Computed values

With r²SCAN with half a core hole, we obtain for an O atom (of a hydroxyl; neighbours Ga at 1.86 Å (which has 4 O), Ga at 1.96 Å (5 O); H at 0.982 Å; 0.98 Å from the defect) at interstitial H (charge +1; as a hydroxyl; nearest metals Ga at 2.3 Å, Ga at 2.4 Å, Ga at 2.5 Å, Ga at 2.8 Å and Ga at 3.4 Å) in In-Ga-O in the amorphous phase (In:Ga at. ratio 1:5) (1 eV broadening applied, energy calibrant: measured ZnO peak) (remark: such values missed their lab check; a learned potential made the glass; includes a lasting rearrangement of the glass) an onset energy of the oxygen K-edge NEXAFS spectrum at the 0.25 Mb level of 534.49 eV, an O K-edge absorption centroid position in the 528–548 eV window of 540.76 eV, a 1st peak energy in O K-XANES (of 2 peaks) of 538.4 eV and an E_peak (O K-edge XAS, 2nd of 2 peaks) of 540.3 eV.
With vdW-DF2, we obtain for SiH2Cl2 on clean Ru(10-10) (undissociated, 1.09 molecules/nm²) (remark: at best metastable, as a reacted form is lower in r2SCAN+rVV10) a min. d(Cl–Ru), adsorbate Cl to surface Ru of 2.86 Å.
Calculations on CrSi2 [P6222] (C40 structure, in tension along [10-10], other stresses relaxed) with r²SCAN yield a volumetric strain at a tensile strain of 1% of 0.7 %, a volumetric strain at a tensile strain of 2.5% of 1.7 %, a volumetric strain at a tensile strain of 5% of 3.3 %, a volumetric strain at a tensile strain of 7.5% of 4.9 %, a volumetric strain at a tensile strain of 10% of 6.4 % and a volumetric strain at a tensile strain of 12.5% of 7.8 %.
With r²SCAN+rVV10, we obtain for rhodium (111) surface, bare before adsorption, with 4.0 × 10¹⁴ I atoms/cm² adsorbed (periodic surface cell, 0.75 nm² in area) (remark: r2SCAN+rVV10's magnetism here may be an artefact; this method missed its lab check on level shifts) a Φ of 4.40 eV and a work function change relative to the unmodified surface of -0.84 eV.
With PBEsol, we obtain for BaTiO3 (perovskite, 8 f.u.) with Nd-for-Ba substitution (×2) and Ba vacancy (×1) (lowest-energy configuration found, zero stress, space group P4mm, pseudocubic axes with a ≤ b ≤ c) (remark: the same calculation in r2SCAN+rVV10 missed its lab check; the cell is polar, so this may be a frozen ferroelectric's response) a wavenumber of the soft transverse optical phonon polarised along a of 61 cm-1, a soft-mode frequency along the b axis of 61 cm-1, a soft phonon frequency for polarization along c of 85 cm-1, a soft-mode dielectric strength normalised to the sum over all polar phonons (E ∥ a) of 0.54, a soft-mode fraction of the ionic dielectric constant along b of 0.54 and a soft-mode fraction of the ionic dielectric constant along c of 0.13.
With PBEsol on r²SCAN geometries, we obtain for vacancy-mediated migration of Ni in MoC [P-6m2] (replacing carbon, with a carbon-site vacancy as its partner) (remark: the same calculation in r2SCAN missed its lab check) a diffusion activation energy at constant vacancy concentration of 1.56 eV.
With r²SCAN ΔSCF on r²SCAN+rVV10 geometries, we obtain for a C atom (bonded to H and 2 C, and to 2 W of the surface; one of 2 alike) of intact adsorbed aniline on bare W(110) (coverage 0.88 per nm²) (remark: not checked against measurements) a core-level C 1s binding-energy shift (relative to C bonded to H and 2 C in gaseous aniline, C-C 1.39 Å, the higher in binding energy of 2 such, after adding the adsorbate-free surface's work function) of -0.57 eV, an initial-state part of the C 1s shift (relative to C bonded to H and 2 C in gaseous aniline, C-C 1.39 Å, the higher in binding energy of 2 such, after adding the adsorbate-free surface's work function) of 2.31 eV and a final-state (screening) part of the C 1s shift (relative to C bonded to H and 2 C in gaseous aniline, C-C 1.39 Å, the higher in binding energy of 2 such, after adding the adsorbate-free surface's work function) of -2.88 eV.
Calculations on Ge on Zr's site next to Ti on Zr's site in monoclinic ZrO2 [P21/c] (charge +1, spin 1/2, about C1 symmetry, nucleus: Zr with 7 O at 2.02 to 2.32 Å, 2.23 Å from the atom with the most spin) with DD-PBE0 on HSE06 geometries (remark: a lower, rearranged state exists; the isotropic part lacks core polarization) yield an anisotropic component (A∥ − A_iso)/2 of the ⁹¹Zr hyperfine tensor of -0.74 MHz.